First-principles data

Formula & Symmetry & System & Method & IP [eV] \\
\hline
ZnWN2 & P63/mmc & (11-20) surface, 4.3 Å film & LDA & 4.43 \\
MgAgAs-type LuPtSb & - & (110) facet, 6.8 Å thick film & HISS & 4.17 \\
Hg3ZnSe2Te2 & #160 & (11-20) facet, 8.8 Å thick film & GAM & 5.13 \\
MoSi2O6 & #15 & (001) facet, 9.7 Å thick film & r²SCAN & 7.19 \\